Within r²SCAN, an O atom (bonded to 3 Zn; 3.53 Å from the defect) at an O vacancy (charge +2; the missing O was bonded to 1 Ga and 3 Zn; nearest metals Zn at 2.3 Å, Zn at 2.8 Å, Zn at 3.3 Å, Zn at 3.3 Å and Zn at 3.6 Å) in a-Ga-Zn-O (cation ratio Ga:Zn = 1:2) (remark: not checked against measurements; a learned potential made the glass; includes a lasting rearrangement of the glass; without the cell's charged background, about 0.2 eV higher per unit of positive charge; with the core hole its sign may differ) is found to have an O 1s BE shift (initial state only) vs. mean O BE of the defect-free film of -0.79 eV and an initial-state ΔBE(O 1s) vs. the same atom without the defect of -0.20 eV.
Within r²SCAN, an O atom (bonded to 1 In and 2 Ga; 1.92 Å from the defect) at an O vacancy (charge +2; the missing O was bonded to 2 In and 1 Ga; nearest metals Ga at 2.0 Å, In at 2.3 Å, In at 2.6 Å, Ga at 2.9 Å and Ga at 3.7 Å) in a-In-Ga-O (cation ratio In:Ga = 2:1) (remark: not checked against measurements; a learned potential made the glass; without the cell's charged background, about 0.2 eV higher per unit of positive charge; with the core hole its sign may differ) is found to have an O 1s BE shift (initial state only) vs. mean O BE of the defect-free film of 0.43 eV and an initial-state ΔBE(O 1s) vs. the same atom without the defect of 0.79 eV.